First-principles data

Compound & Space group & Method & NN Pu–Br separation [Å] & NN Sr–Br separation [Å] \\
\hline
SrPu3Br8 & R-3m & r2SCAN+rVV10 & 3.01 & 3.04 \\